DFT results

According to r2SCAN meta-GGA, model 774663 of the silicon (001) surface with an extra 1 As, 2 Cl and 2 H has a net change in energy since the start of -0.96 eV.

At the PBEsol level, HfO2: the (−111) surface of monoclinic HfO2 with 1 C, 2 F and 3 H added, structure b0b375 shows a net change in energy since the start of -0.47 eV.

At the r2SCAN meta-GGA level, MoS2: monolayer MoS2 with 3 Mo removed, structure 97f025 shows a net change in energy since the start of -0.67 eV.

At the PBEsol level, GaN: the GaN(10−10) surface with 1 Ga and 4 H added, structure 33d813 shows a net change in energy since the start of -2.04 eV.

According to PBEsol, TiN: the TiN(001) surface with 1 C, 1 O and 2 H added, and 1 Ti removed, structure 786863 has a net change in energy since the start of 0.30 eV.

According to PBEsol, Ge: germanium with 1 B and 1 N added, and 3 Ge removed, in charge state −1, structure 8283a1 has a net change in energy since the start of 0.44 eV.

At the PBEsol level, Ru: the Ru(0001) surface with 1 N, 1 O, 1 Ru and 1 H added, structure 1d8caa shows a net change in energy since the start of -1.42 eV.

According to PBEsol, CdTe: CdTe with 1 In and 1 P added, and 1 Cd and 2 Te removed, in charge state −2, structure c196c7 has a net change in energy since the start of -0.34 eV.

According to PBEsol, SiO2: α-quartz with 1 N and 3 H added, in charge state +1, structure ad0be6 has a net change in energy since the start of 0.19 eV.

At the r2SCAN meta-GGA level, WSe2: monolayer WSe2 with 2 O added and 1 Se removed, structure 992b25 shows a net change in energy since the start of -0.31 eV.

According to r2SCAN meta-GGA, AlN: AlN with 1 C, 1 Si and 2 H added, and 1 Al and 1 N removed, structure 51c46e has a net change in energy since the start of -0.02 eV.

According to PBEsol, Al2O3: α-Al2O3 with 1 C and 2 Ga added, and 1 Al and 1 O removed, in charge state −1, structure fc3af6 has a net change in energy since the start of -1.58 eV.